Calculated properties

- Bi2ScCs3 [No. 72]: r²SCAN+rVV10 electric field gradient Vzz at Sc -1.86 ×10²¹ V/m², EFG asymmetry parameter η at the Sc site 0.49, Sc quadrupolar coupling constant CQ (absolute value) 9.92 MHz, highest-frequency Sc NQR line 2.07 MHz, electric field gradient Vzz at Bi 13.9 ×10²¹ V/m², EFG asymmetry parameter η at the Bi site 0.43
- Fe3Co [Cmmm]: r²SCAN electric field gradient Vzz at Co 0.55 ×10²¹ V/m², EFG asymmetry parameter η at the Co site 0.91, Co quadrupolar coupling constant CQ (absolute value) 5.63 MHz, highest-frequency Co NQR line 1.10 MHz
- AlNbFe2 [No. 123]: r²SCAN electric field gradient Vzz at Al 1.96 ×10²¹ V/m², EFG asymmetry parameter η at the Al site 0.00, Al quadrupolar coupling constant CQ (absolute value) 6.95 MHz, highest-frequency Al NQR line 2.08 MHz
- Cr2GaO6 [No. 136]: r²SCAN+U electric field gradient Vzz at Ga 1.83 ×10²¹ V/m², EFG asymmetry parameter η at the Ga site 0.57, Ga quadrupolar coupling constant CQ (absolute value) 7.58 MHz, highest-frequency Ga NQR line 3.99 MHz, electric field gradient Vzz at Cr -5.38 ×10²¹ V/m², EFG asymmetry parameter η at the Cr site 0.66
- Ni5Li3OF11 [No. 1]: r²SCAN+U electric field gradient Vzz at O -6.58 ×10²¹ V/m², EFG asymmetry parameter η at the O site 0.48, O quadrupolar coupling constant CQ (absolute value) 4.07 MHz, highest-frequency O NQR line 1.17 MHz
- ZnCu4Si [No. 63]: r²SCAN electric field gradient Vzz at Zn -5.56 ×10²¹ V/m², EFG asymmetry parameter η at the Zn site 0.70, Zn quadrupolar coupling constant CQ (absolute value) 16.4 MHz, highest-frequency Zn NQR line 4.56 MHz, electric field gradient Vzz at Si 2.15 ×10²¹ V/m², EFG asymmetry parameter η at the Si site 0.66
- C10H12BrNO3S [No. 4]: r²SCAN+rVV10 electric field gradient Vzz at N -10.4 ×10²¹ V/m², EFG asymmetry parameter η at the N site 0.22, N quadrupolar coupling constant CQ (absolute value) 5.16 MHz, highest-frequency N NQR line 4.15 MHz, electric field gradient Vzz at S 2.83 ×10²¹ V/m², EFG asymmetry parameter η at the S site 0.19
- LaRh4Bi [F-43m]: r²SCAN electric field gradient Vzz at La 0.00 ×10²¹ V/m², electric field gradient Vzz at Rh -5.07 ×10²¹ V/m², EFG asymmetry parameter η at the Rh site 0.00, electric field gradient Vzz at Bi 0.00 ×10²¹ V/m²
- HfNa2Se2S [No. 12]: r²SCAN electric field gradient Vzz at Hf 2.05 ×10²¹ V/m², EFG asymmetry parameter η at the Hf site 0.62, Hf quadrupolar coupling constant CQ (absolute value) 167 MHz, highest-frequency Hf NQR line 34.3 MHz, electric field gradient Vzz at Se -4.50 ×10²¹ V/m², EFG asymmetry parameter η at the Se site 0.28
- SnZn2SiP4 [No. 82]: r²SCAN electric field gradient Vzz at Sn -1.27 ×10²¹ V/m², EFG asymmetry parameter η at the Sn site 0.00, electric field gradient Vzz at Si 0.22 ×10²¹ V/m², EFG asymmetry parameter η at the Si site 0.00, electric field gradient Vzz at P -5.91 ×10²¹ V/m², EFG asymmetry parameter η at the P site 0.85
- USr3NaO6 [No. 167]: r²SCAN+U electric field gradient Vzz at Na -0.59 ×10²¹ V/m², EFG asymmetry parameter η at the Na site 0.00, Na quadrupolar coupling constant CQ (absolute value) 1.48 MHz, highest-frequency Na NQR line 0.742 MHz, electric field gradient Vzz at Sr 3.53 ×10²¹ V/m², EFG asymmetry parameter η at the Sr site 0.92
- SnHgAg2S4 [No. 121]: r²SCAN+rVV10 electric field gradient Vzz at Ag -3.82 ×10²¹ V/m², EFG asymmetry parameter η at the Ag site 0.00, electric field gradient Vzz at Sn -0.38 ×10²¹ V/m², EFG asymmetry parameter η at the Sn site 0.00, electric field gradient Vzz at S 10.5 ×10²¹ V/m², EFG asymmetry parameter η at the S site 0.81
- AgPd5Te [No. 123]: r²SCAN electric field gradient Vzz at Ag 0.66 ×10²¹ V/m², EFG asymmetry parameter η at the Ag site 0.00
- C13H10ClFO3S2 [No. 2]: r²SCAN+rVV10 electric field gradient Vzz at Cl 36.5 ×10²¹ V/m², EFG asymmetry parameter η at the Cl site 0.15, Cl quadrupolar coupling constant CQ (absolute value) 72.1 MHz, highest-frequency Cl NQR line 36.2 MHz, electric field gradient Vzz at F 27.6 ×10²¹ V/m², EFG asymmetry parameter η at the F site 0.20
- C12H9BrN2 [No. 2]: r²SCAN+rVV10 electric field gradient Vzz at Br 4.90 ×10²¹ V/m², EFG asymmetry parameter η at the Br site 0.22, Br quadrupolar coupling constant CQ (absolute value) 36.6 MHz, highest-frequency Br NQR line 18.4 MHz
- BaFePO4F2 [No. 14]: r²SCAN+U electric field gradient Vzz at Ba 7.21 ×10²¹ V/m², EFG asymmetry parameter η at the Ba site 0.75, Ba quadrupolar coupling constant CQ (absolute value) 41.1 MHz, highest-frequency Ba NQR line 22.4 MHz, electric field gradient Vzz at P -2.24 ×10²¹ V/m², EFG asymmetry parameter η at the P site 0.73
- In3MnLa3Ge2 [No. 189]: r²SCAN electric field gradient Vzz at La 6.26 ×10²¹ V/m², EFG asymmetry parameter η at the La site 0.59, La quadrupolar coupling constant CQ (absolute value) 31.2 MHz, highest-frequency La NQR line 6.44 MHz, electric field gradient Vzz at Mn -2.59 ×10²¹ V/m², EFG asymmetry parameter η at the Mn site 0.00
- PdNiBaAs2 [No. 119]: r²SCAN electric field gradient Vzz at Ba -3.63 ×10²¹ V/m², EFG asymmetry parameter η at the Ba site 0.00, Ba quadrupolar coupling constant CQ (absolute value) 20.7 MHz, highest-frequency Ba NQR line 10.4 MHz, electric field gradient Vzz at Ni 0.38 ×10²¹ V/m², EFG asymmetry parameter η at the Ni site 0.00
- NiCuBiSe3 [No. 19]: r²SCAN electric field gradient Vzz at Bi -24.3 ×10²¹ V/m², EFG asymmetry parameter η at the Bi site 0.99, Bi quadrupolar coupling constant CQ (absolute value) 248 MHz, highest-frequency Bi NQR line 37.8 MHz, electric field gradient Vzz at Cu 2.62 ×10²¹ V/m², EFG asymmetry parameter η at the Cu site 0.10
- Al9Ni2Ba [No. 191]: r²SCAN electric field gradient Vzz at Ba 0.92 ×10²¹ V/m², EFG asymmetry parameter η at the Ba site 0.00, Ba quadrupolar coupling constant CQ (absolute value) 5.26 MHz, highest-frequency Ba NQR line 2.63 MHz, electric field gradient Vzz at Ni -1.78 ×10²¹ V/m², EFG asymmetry parameter η at the Ni site 0.00
- CoTi6N3 [P21/m]: r²SCAN electric field gradient Vzz at Co -4.73 ×10²¹ V/m², EFG asymmetry parameter η at the Co site 0.71, Co quadrupolar coupling constant CQ (absolute value) 48.0 MHz, highest-frequency Co NQR line 9.74 MHz
- Lu2SrF8 [No. 12]: r²SCAN electric field gradient Vzz at Sr 3.54 ×10²¹ V/m², EFG asymmetry parameter η at the Sr site 0.36, Sr quadrupolar coupling constant CQ (absolute value) 26.1 MHz, highest-frequency Sr NQR line 4.30 MHz, electric field gradient Vzz at Lu 10.5 ×10²¹ V/m², EFG asymmetry parameter η at the Lu site 0.05
- ordered ScMg0.5Zn2.5 [No. 38]: r²SCAN electric field gradient Vzz at Mg 1.21 ×10²¹ V/m², EFG asymmetry parameter η at the Mg site 0.19, Mg quadrupolar coupling constant CQ (absolute value) 5.80 MHz, highest-frequency Mg NQR line 1.73 MHz
- KCl2F8 [No. 97]: r²SCAN electric field gradient Vzz at K -0.13 ×10²¹ V/m², EFG asymmetry parameter η at the K site 0.00, K quadrupolar coupling constant CQ (absolute value) 0.187 MHz, highest-frequency K NQR line 0.093 MHz, electric field gradient Vzz at Cl -59.4 ×10²¹ V/m², EFG asymmetry parameter η at the Cl site 0.00
- Bi2Ag3Cs3 [No. 166]: r²SCAN+rVV10 electric field gradient Vzz at Ag -18.1 ×10²¹ V/m², EFG asymmetry parameter η at the Ag site 0.19, electric field gradient Vzz at Bi 17.9 ×10²¹ V/m², EFG asymmetry parameter η at the Bi site 0.00, Bi quadrupolar coupling constant CQ (absolute value) 183 MHz, highest-frequency Bi NQR line 30.5 MHz
- Sn4ZnRh2 [No. 166]: r²SCAN electric field gradient Vzz at Rh -0.86 ×10²¹ V/m², EFG asymmetry parameter η at the Rh site 0.00, electric field gradient Vzz at Zn -9.16 ×10²¹ V/m², EFG asymmetry parameter η at the Zn site 0.00, Zn quadrupolar coupling constant CQ (absolute value) 27.0 MHz, highest-frequency Zn NQR line 8.10 MHz
- K3Ag2PuBr9 [C2/m]: r²SCAN+U electric field gradient Vzz at Ag 1.80 ×10²¹ V/m², EFG asymmetry parameter η at the Ag site 0.56
- ZnRh4La2P3 [No. 115]: r²SCAN electric field gradient Vzz at La -1.97 ×10²¹ V/m², EFG asymmetry parameter η at the La site 0.78, La quadrupolar coupling constant CQ (absolute value) 9.81 MHz, highest-frequency La NQR line 1.96 MHz, electric field gradient Vzz at Zn 1.35 ×10²¹ V/m², EFG asymmetry parameter η at the Zn site 0.00
- SnNi12Sb3 [No. 123]: r²SCAN electric field gradient Vzz at Sn -0.27 ×10²¹ V/m², EFG asymmetry parameter η at the Sn site 0.00
- SnBaCs2O4 [No. 82]: r²SCAN+rVV10 electric field gradient Vzz at Ba 17.1 ×10²¹ V/m², EFG asymmetry parameter η at the Ba site 0.00, Ba quadrupolar coupling constant CQ (absolute value) 97.4 MHz, highest-frequency Ba NQR line 48.7 MHz, electric field gradient Vzz at Sn 7.45 ×10²¹ V/m², EFG asymmetry parameter η at the Sn site 0.00
- Mg2In2S5 [P-3m1]: r²SCAN+rVV10 electric field gradient Vzz at Mg 0.25 ×10²¹ V/m², EFG asymmetry parameter η at the Mg site 0.00, Mg quadrupolar coupling constant CQ (absolute value) 1.19 MHz, highest-frequency Mg NQR line 0.356 MHz, electric field gradient Vzz at In -11.3 ×10²¹ V/m², EFG asymmetry parameter η at the In site 0.00
- AuRh2Cr [No. 123]: r²SCAN electric field gradient Vzz at Cr -1.42 ×10²¹ V/m², EFG asymmetry parameter η at the Cr site 0.00, Cr quadrupolar coupling constant CQ (absolute value) 5.17 MHz, highest-frequency Cr NQR line 2.58 MHz, electric field gradient Vzz at Rh 0.51 ×10²¹ V/m², EFG asymmetry parameter η at the Rh site 0.00